{"formula": "adsorbate-free Cu(100)", "case": "intact adsorbed HfCp(NMe2)3, at a coverage of 0.99/nm²", "xc": "r2SCAN on r2SCAN+rVV10 geometries", "work function with the adsorbate [eV]": 2.91}
{"formula": "TiN(111), with a full layer of NH in the places of the next N", "case": "intact adsorbed HfF4, coverage 1.08 per nm²", "xc": "r2SCAN on r2SCAN+rVV10 geometries", "remark": "an idealized termination", "work function with the adsorbate [eV]": 5.41}
{"formula": "O(2×2)/Ru(0001) surface with hcp-site O at 1/4 ML coverage", "case": "reacted TiBr4 (split into Br3Ti (on O and Ru) and Br (on Ru)), at a coverage of 0.99/nm²", "xc": "r2SCAN on r2SCAN+rVV10 geometries", "remark": "other products may be lower", "work function with the adsorbate [eV]": 5.49}